rev-vdW-DF2//r²SCAN+rVV10 predicts that H2 adsorbed on methylated amorphous SiO2 (a model of SiOCH), with 2.8 Si-CH3 and 1.4 OH per nm², carrying the product of O-H* + Ru(tmm)(CO)3 → O-Ru(CO)3(tmm·H)* (1.45 nm² cell) (remark: not checked against measurements; one patch of a glass that a learned potential made; the precursor's own reaction is doubtful; the slab may have a lower form) has a molecular adsorption energy (negative if bound) of -0.07 eV.